clean Mo(110) surface, bis(cyclopentadienyl)dihydridomolybdenum adsorbed, 1.12 nm² cell by r2SCAN+rVV10 (remark: the adsorbed molecule has a nearly broken bond) -> energy of molecular adsorption, with negative values meaning bound -3.60 eV
atomic C adsorbed on Co/Si-terminated CoSi(100) precovered with 15.4 Si per nm², 1.17 nm² cell by rev-vdW-DF2 (remark: the surface itself rearranges) -> shortest interfacial C–Si bond, adsorbate C to surface Si 1.84 angstrom